Computed values

[r²SCAN molecular dynamics] HCl-modified H-Si(111) (originally one H on each top Si, 0.9 HCl/nm² added), recoil ejection of SiCl from the surface, center-of-mass impulse on SiCl along the outward normal, with its Si atom 2.24 Å below the highest atom and 3 Si-Si bonds to the substrate, cell area 1.15 nm², T = 0 K (remark: not checked against measurements): estimated outward translational kinetic energy of emitted SiCl far from the surface, given a recoil of 9.623 eV = 0.53 eV